DFT results

* zinc-blende InP (space group F-43m), Bi on P's site, neutral: r²SCAN onsite force constant Φii of the bismuth atom along any direction 9.8 eV/Å²
* gas-phase reaction Ni(CH2CHCH2)Cp → NiCp + CH2CHCH2: r²SCAN-D4//PBE0-D3(BJ) (remark: not checked against measurements) enthalpy of reaction at 298 K 343.9 kJ/mol
* Mg5Tl2 (space group Ibam, No. 72), r2SCAN structure, axes c < a < b: LAK + Boltzmann transport with a constant relaxation time (remark: the same calculation in r2SCAN missed its lab check on Hall coefficients for a constant mean free path) ordinary Hall effect (OHE) coefficient in a weak a-axis magnetic field at 295 K (negative for electrons) -1.34 ×10⁻¹⁰ m³/C, weak-field ordinary Hall coefficient at 295 K with the magnetic field along the b axis -1.25 ×10⁻¹⁰ m³/C, low-field ordinary Hall coefficient RH at 295 K for B ∥ c 1.21 ×10⁻¹⁰ m³/C, ordinary Hall effect (OHE) coefficient averaged over orientations at 295 K (weak field, negative for electrons) -0.464 ×10⁻¹⁰ m³/C
* m-ZrO2, substitutional Sn impurity at the Zr site (Sn_{Zr}), charge +1, spin 1/2, about C1 symmetry, nucleus: O with 2 Zr at 2.07 to 2.10 Å and 1 Sn at 2.11 Å, 2.71 Å from the atom with the most spin: r²SCAN on HSE06 geometries (remark: in a test radical the isotropic part was over 25% off the all-electron value) isotropic ¹⁷O HFCC -8.26 MHz, ¹⁷O dipolar hyperfine coupling T (A∥ = a_iso + 2T) -10.7 MHz
* 4H-SiC (space group P63mc), interstitial W, 4H polytype, charge +1, spin 1/2, about C3v symmetry, nucleus: W with 6 C at 2.19 to 2.31 Å and 6 Si at 2.21 to 2.55 Å, part of the defect and with the most spin: PBEsol on HSE06 geometries (remark: transition-metal guests' couplings missed their lab check; much of the isotropic part may be the PAW potential's error; the PAW potential made test molecules' isotropic parts too large; the orbital term is left out, and may be large; the isotropic part lacks core polarization) isotropic hyperfine parameter a for ¹⁸³W -56.8 MHz
* bare RuAl(110), surface Al atom (bonded to 6 Ru and 3 Al, and to 2 C and W of the adsorbate; 0.1 Å below the adsorbate-free surface's top heavy atom) beside intact adsorbed W(CO)6, coverage 1.00 per nm²: r²SCAN ΔSCF on r²SCAN+rVV10 geometries (remark: its lab check passed, but had no case like this; its calibration, in a metal, may not carry over; at best metastable, as a reacted form is lower) Fermi-referenced Al 2p3/2 XPS binding energy calibrated to a single measured peak 72.44 eV
* gas-phase dissociative ionization e⁻ + RuMe(CO)2 → Ru(CO)2 + CH3⁺ + 2 e⁻: r²SCAN-D4//ωB97X-D3(BJ) (remark: not checked against measurements) thermochemical threshold Eth(0 K) 12.30 eV
* Sc,F-codoped polar orthorhombic HfO2 (Pca2₁) with Sc on 6.25% of cation sites and F on 3.12% of anion sites, stress-free, one quasi-random Hf30Sc2O62F2 cell, single domain, axis 1 the long one and 3 along the polarization as counted from fluorite: HSE (remark: not checked against measurements) stiffness matrix element C11 372 GPa, stiffness matrix element C22 412 GPa, stiffness matrix element C33 409 GPa, stiffness matrix element C23 131 GPa, stiffness matrix element C13 102 GPa, stiffness matrix element C12 140 GPa
* surface decomposition of CHC* to C2* + H* on the Si termination of tetragonal-phase WSi2(112): harmonic transition-state theory on RPBE//rev-vdW-DF2 (remark: a much lower path may exist) base-10 logarithm of the forward reaction rate constant in s⁻¹ at 200 °C -4.8, base-10 logarithm of the forward reaction rate constant in s⁻¹ at 300 °C -1.5, base-10 logarithm of the forward reaction rate constant in s⁻¹ at 400 °C 0.7, lg(k_rev/s⁻¹) at 300 °C, site-normalised, unit coverages 6.0
* gas-phase dissociative electron attachment e⁻ + GeMe3(SiMe3) → GeMe3⁻ + SiMe3: PBE0-D3(BJ)//ωB97X-D3(BJ) (remark: not checked against measurements) thermochemical threshold Eth(0 K) 2.06 eV
* amorphous TiO2 with 4.1 OH per 100 Å² of surface, reaction O-H* + MoO2Cl2 → O-MoOCl2(OH)*, 1.46 nm² cell, gas at 10 Pa: transition-state theory on rev-vdW-DF2//r²SCAN+rVV10 (remark: this method missed its lab check on sticking probabilities; a lower path may exist; one patch of a glass that a learned potential made; the product can fall back, so it assumes a further step that takes 1 s; with estimated vibrations) log10 of the net rate per site in s⁻¹ at 150 °C, for this reaction in the absence of competing ones -3.1, log10 of the net rate per site in s⁻¹ at 250 °C, for this reaction in the absence of competing ones -4.8, log10 of the net rate per site in s⁻¹ at 350 °C, for this reaction in the absence of competing ones -6.3, log10 of the net rate per site in s⁻¹ at 450 °C, for this reaction in the absence of competing ones -7.3
* β-Si3N4(0001) with 6.0 NH2 and 6.0 NH per nm², C atom (in C6H18HfN3; bonded to 3 H and C; one of 2 alike) of the adsorbed product of the step N-Hf(NEtMe)3* + NH3 → N-Hf(NH2)(NEtMe)2* + HNEtMe (earlier: Hf(NEtMe)4 binds at N-H and loses NEtMe as HNEtMe), coverage 0.67 per nm²: r²SCAN ΔSCF on r²SCAN+rVV10 geometries (remark: its lab check passed, but had no case like this; the product may have lower forms) C 1s core-level binding energy (CLBE, from the surface's pre-adsorption vacuum level, aligned to one measured peak) 288.51 eV
* one argon atom on suspended defect-free graphene: transition-state theory on HSE06-D3(BJ) on r²SCAN+rVV10 geometries (remark: not checked against measurements; bonds of the sheet break open; rough, by a factor of ten or more; no tunnelling) log₁₀ of the per-pore translocation rate in s⁻¹ from gas at 25 °C and 1 bar -326.3, log₁₀ of the per-pore translocation rate in s⁻¹ from gas at 400 °C and 1 bar -141.4
* amorphous Al2O3 with 7.2 OH per 100 Å² of surface, reaction EtOH → OEt* + H* (by O-H scission; EtOH = ethanol), 1.11 nm² cell: optB88-vdW//r²SCAN+rVV10 (remark: r2SCAN+rVV10 missed its lab check on barriers; one patch of a glass that a learned potential made; the slab has a lower form) Ea from the adsorbed state 0.55 eV, transition-state energy relative to the separated reactants -0.62 eV
* monoclinic HfO2 (space group P21/c), F on O's site next to F on O's site, charge -1, spin 1/2, on the O site with 3 Hf at a mean 2.08 Å and the O site with 3 Hf at a mean 2.08 Å, about C1 symmetry, nucleus: Hf with 5 O at 2.05 to 2.60 Å and 1 F at 2.23 Å, with the most spin: HSE (remark: hardly checked against measurements for such a metal; the orbital term is left out, and may be large; the isotropic part lacks core polarization) isotropic component of the ¹⁷⁷Hf hyperfine tensor 138 MHz, b(¹⁷⁷Hf) in A∥ = a + 2b -6.27 MHz
* the aqueous half-reaction [MoOF3(H2O)2] + H⁺ + e⁻ ⇌ [MoF3(OH)(H2O)2]: PBE0-D3(BJ)/SMD//B3LYP-D4 with 12 explicit outer waters (remark: the method's mean absolute error on like measurements is 0.19 V) standard redox potential (vs. SHE) -0.30 V
* interstitial H2O (molecular or as 2 OH) in a-In-Ga-Zn-O with In:Ga:Zn = 10:1:1, at a site beside a void where it rests at charge 0 as two hydroxyls, with O bonded to In at 2.12 Å, In at 2.29 Å, In at 2.30 Å, and O bonded to In at 2.09 Å, In at 2.14 Å, Fermi level at the conduction band minimum, against water vapour: HSE (remark: a learned potential made the glass; not checked against measurements, and a related check on crystals missed; without dispersion; one site in one model) formation energy of the defect in the 0 charge state -0.98 eV
* an extra Cu atom in amorphous Ge2As3Se5, charge +2, Fermi level at mid-gap, mean over cells' lowest sites: r²SCAN (remark: not checked against measurements; a learned potential made the glass; the guest binds to a flaw of the glass in some cells; charge or spin leaves the guest in some cells) solution energy with bulk copper as the reference state 1.04 eV, solution energy relative to an isolated Cu atom -2.86 eV
* single Pt atom on freestanding 1T-HfSe2 monolayer with one Se vacancy in the top Se layer: rev-vdW-DF2 on r²SCAN+rVV10 geometries (remark: the same calculation in r2SCAN+rVV10 missed its lab check) E_bind at the most favourable binding site, free-atom reference, positive when bound 7.23 eV, transition-state energy for penetration relative to the free atom -5.19 eV, energy of the most strongly bound site measured from the adatom state on the pristine sheet -2.54 eV, energy relative to an adatom on the pristine sheet at the transition state for passing through -0.50 eV
* gas-phase dissociative ionization e⁻ + AlH2(OtBu) → AlH(OtBu) + H⁺ + 2 e⁻: PBE0-D3(BJ)//ωB97X-D3(BJ) (remark: not checked against measurements) thermochemical threshold Eth(0 K) 16.99 eV
* reaction FeF(CO)4(g) → FeF(CO)3(g) + CO(g): r²SCAN-D4//ωB97X-D3(BJ) (remark: not checked against measurements; a ground state's spin is unsure) bond dissociation energy (BDE) at 0 K 1.24 eV
* cleavage of the Si-N bond in Si(NH2)2F-NHSiH3 (a Si3N4 model cluster) by aqueous F⁻, 2 further explicit waters, etchant at 1 mol/L, associative path: ωB97M-V/SMD//B3LYP-D4 (remark: this method missed its lab check) ΔE_elec of the adduct intermediate Int3 vs. separated reactants -60.3 kJ/mol, ΔEel(TS4, H transfer) vs. separated reactants -21.7 kJ/mol, electronic energy ΔE of the fourth reaction intermediate (adduct) referenced to infinitely separated reactants -29.2 kJ/mol, electronic energy of the fifth transition state relative to the separated reactants (Si-N breaks and H transfer) -12.8 kJ/mol, electronic energy of the post-reactive complex measured from the reactants at infinite separation -98.2 kJ/mol
* a-In–Ga–Zn–O with cation ratio In:Ga:Zn = 1:1:4, O atom (bonded to 4 Zn; 3.35 Å from the defect) at an O vacancy holding two H (charge 0; as two H on metals; the missing O was bonded to 1 Ga and 2 Zn; nearest metals Zn at 1.8 Å, Zn at 1.9 Å, Ga at 2.4 Å, Zn at 3.3 Å and Ga at 3.3 Å): r²SCAN (remark: such values missed their lab check; a learned potential made the glass) C_Q(¹⁷O) -1.83 MHz, η (EFG) 0.45
* the gas-phase dissociative electron attachment e⁻ + AlH2(iBu) → AlH2 + iBu⁻: PBE0-D3(BJ)//ωB97X-D3(BJ) (remark: not checked against measurements) thermochemical threshold Eth(0 K) 3.22 eV